DFT results

TiSi2 (titanium disilicide) in Fddd, orthorhombic, unsupported nanowire of diameter 2.03 nm with its axis along [100], made, a < b < c setting, 111 atoms per wire unit cell, composition Ti37Si74, T = 300 K, transport along the wire axis | r2SCAN (remark: not checked against measurements) | conductance in the ballistic limit (Fermi energy shifted by -0.2 eV) 22.4 G₀ | conductance in the ballistic limit (Fermi energy shifted by -0.1 eV) 21.4 G₀ | conductance in the ballistic limit (Fermi energy shifted by +0.1 eV) 20.4 G₀ | conductance in the ballistic limit (Fermi energy shifted by +0.2 eV) 19.5 G₀